DFT results

Yb<sub>2</sub>(CN<sub>2</sub>)<sub>3</sub> (R-3c) by r2SCAN shifted to the HSE06 gap -> direct absorption edge (α = 1 μm⁻¹) 3.38 eV, theoretical absorption edge offset above E<sub>g</sub> 0.06 eV, direct absorption edge (α = 10 μm⁻¹) 3.48 eV, direct absorption coefficient at 589 nm 0.00 per μm, ideal solar cell efficiency η (thickness L = 0.5 μm, direct absorption) 1.9 %
C<sub>26</sub>H<sub>20</sub>Mn<sub>2</sub>N<sub>4</sub>O<sub>12</sub>P<sub>2</sub> (P-1) by r2SCAN+rVV10 shifted to the HSE06 gap -> direct absorption edge (α = 1 μm⁻¹) 4.31 eV, theoretical absorption edge offset above E<sub>g</sub> 1.43 eV, direct absorption edge (α = 10 μm⁻¹) 4.75 eV, direct absorption coefficient at 589 nm 0.00 per μm, ideal solar cell efficiency η (thickness L = 0.5 μm, direct absorption) 1.5 %
C<sub>10</sub>H<sub>10</sub>N<sub>2</sub> (Fdd2) by r2SCAN+rVV10 shifted to the HSE06 gap -> direct absorption edge (α = 1 μm⁻¹) 4.19 eV, theoretical absorption edge offset above E<sub>g</sub> 0.21 eV, direct absorption edge (α = 10 μm⁻¹) 4.24 eV, direct absorption coefficient at 589 nm 0.00 per μm, ideal solar cell efficiency η (thickness L = 0.5 μm, direct absorption) 0.0 %
C7H6N4NiS2 (P21/c) by r2SCAN+rVV10 shifted to the HSE06 gap -> direct absorption edge (α = 1 μm⁻¹) 3.42 eV, theoretical absorption edge offset above E<sub>g</sub> 0.22 eV, direct absorption edge (α = 10 μm⁻¹) 3.87 eV, direct absorption coefficient at 589 nm 0.00 per μm, ideal solar cell efficiency η (thickness L = 0.5 μm, direct absorption) 1.5 %
La<sub>3</sub>AlO<sub>6</sub> (Cmc2<sub>1</sub>) by r2SCAN shifted to the HSE06 gap -> direct absorption edge (α = 1 μm⁻¹) 6.05 eV, theoretical absorption edge offset above E<sub>g</sub> 0.25 eV, direct absorption edge (α = 10 μm⁻¹) 6.43 eV, direct absorption coefficient at 589 nm 0.00 per μm, ideal solar cell efficiency η (thickness L = 0.5 μm, direct absorption) 0.0 %
TlCr<sub>3</sub>O<sub>8</sub> (C2/m) by r2SCAN+U shifted to the HSE06 gap -> direct absorption edge (α = 1 μm⁻¹) 3.10 eV, theoretical absorption edge offset above E<sub>g</sub> 0.08 eV, direct absorption edge (α = 10 μm⁻¹) 3.24 eV, direct absorption coefficient at 589 nm 0.00 per μm, ideal solar cell efficiency η (thickness L = 0.5 μm, direct absorption) 3.4 %
MnAlCl5 (C2/c) by r2SCAN+U+rVV10 shifted to the HSE06 gap -> direct absorption edge (α = 1 μm⁻¹) 5.41 eV, theoretical absorption edge offset above E<sub>g</sub> 0.20 eV, direct absorption edge (α = 10 μm⁻¹) 5.54 eV, direct absorption coefficient at 589 nm 0.00 per μm, ideal solar cell efficiency η (thickness L = 0.5 μm, direct absorption) 0.0 %
SrPdF4 (Fddd) by r2SCAN shifted to the HSE06 gap -> direct absorption edge (α = 1 μm⁻¹) 3.47 eV, theoretical absorption edge offset above E<sub>g</sub> 0.14 eV, direct absorption edge (α = 10 μm⁻¹) 3.52 eV, direct absorption coefficient at 589 nm 0.00 per μm, ideal solar cell efficiency η (thickness L = 0.5 μm, direct absorption) 1.2 %